Calculations on the loss of one Si atom from adsorbed SiOH to the Ru(10$\bar{1}$1) surface, leaving OH* and Si* with harmonic transition-state theory on rev-vdW-DF2 (remark: this method missed its lab check on barriers) yield a log10 of the rate constant of the forward reaction in s⁻¹ at 200 °C of -1.2, a log10 of the rate constant of the forward reaction in s⁻¹ at 300 °C of 1.1, a log10 of the rate constant of the forward reaction in s⁻¹ at 400 °C of 2.7 and a log10 k$_{b}$ (s⁻¹ per site, unit coverages) at 300 °C of 5.7.